DFT results

compound  space group  functional  m*_h,a [m_e]
BaVO3  P1, No. 1  r²SCAN+U  0.61